Computed values

We ran r²SCAN+rVV10 on restructured clean m-HfO2(001) after adsorption of 11.4 HCl molecules per nm² (1.05 nm² surface cell) (remark: a rebuilt layer, which a real surface needn't reach; from a provisional projection) and found that its mean Cl-Hf ICOHP (added Cl bonded to 1 Hf) is -4.95 eV and its mean Cl-Hf bond order ICOBI (added Cl bonded to 1 Hf) is 0.83.